Calculated properties

Li₂CdGeS₃Se (Cm)
functional: r²SCAN
remark: doubtful
direction-averaged hole mass m_h (harmonic mean): 1.474 m₀

BeCd2Te3 (Cc)
functional: PET-OMat-S (machine-learned potential)
V/N: 31.0 A^3/atom